First-principles data

Calculations on AsBC$_{39}$GeSi$_{38}$ [P1] with DD-r2SCANH with spin-orbit coupling yield a calculated energy band gap of 3.20 eV. Calculations on MgZnTe2 [P-4m2] with r2SCAN+rVV10 yield a calculated energy band gap of 2.10 eV. Calculations on Ac$_3$CdNaO$_6$ [R$\bar{3}$c] with HSE yield a calculated energy band gap of 3.67 eV. Calculations on Hf$_2$N$_3$Sr [C2/m] with r²SCAN yield a calculated energy band gap of 0.00 eV. Calculations on Ge$_{23}$Nb$_{25}$Ti$_{24}$ [Pm] with r²SCAN yield a calculated energy band gap of 0.00 eV. With HSE, we obtain for La$_2$O$_6$W [P2$_1$2$_1$2$_1$] a calculated energy band gap of 4.92 eV. With HSE, we obtain for Be5Cu9AgSi5Te20 [#82] a calculated energy band gap of 1.43 eV. With HSE, we obtain for GdAg4Ir3(SO4)8 [C2/m] a calculated energy band gap of 3.50 eV. With HSE, we obtain for Ba$_6$Lu$_2$O$_{18}$Ta$_3$Tl [I4/m] a calculated energy band gap of 4.18 eV. Calculations on Sr3CaZrO6 [R-3c] with HSE yield a calculated energy band gap of 5.29 eV. Calculations on O$_4$PoTe [Pca2$_1$] with HSE yield a calculated energy band gap of 3.16 eV. Calculations on PdSe$_3$Sr$_4$ [R$\bar{3}$m] with HSE yield a calculated energy band gap of 1.18 eV. Calculations on Ag$_3$Hg$_2$Lu [P$\bar{6}$2m] with r²SCAN yield a calculated energy band gap of 0.00 eV. With HSE, we obtain for As$_3$GaO$_9$ [Cc] a calculated energy band gap of 4.62 eV. Calculations on Ta2CSeS [P3m1] with HSE yield a calculated energy band gap of 0.00 eV. Calculations on DyInS2 [R-3m] with HSE (remark: 4f levels left out) yield a calculated energy band gap of 1.51 eV.